DFT results

| crystal | system | theory | remark | increase in the optical gap ΔE_g,opt (undoped host, rigid bands, equal hole density) [eV] | rigid-band m*_opt of the dopant-free host at matched hole concentration [m_e] | unscreened Drude plasma frequency of the pure host with equivalent rigid-band hole doping [eV] |
|---|---|---|---|---|---|---|
| Na-substituted ZnSe (F-43m, Zn-site dopant fraction 6.25%, dopant concentration 1.4×10²¹ cm⁻³) | neutral dopants in a periodic supercell, undoped r2SCAN lattice parameters, without SOC | TASK on r2SCAN geometries | the same calculation in HSE06 missed its lab check | 0.425 | 0.716 | 1.63 |